DFT results

Compound	Symmetry	Method	Remark	Mixing energy relative to SnGe4SSe4 and SnGe4STe4 in the R3m structure [meV atom⁻¹]
Sn2Ge8S2TeSe7	Pm, No. 6	r²SCAN	doubtful: it includes the strain energy of another functional's geometry	4.608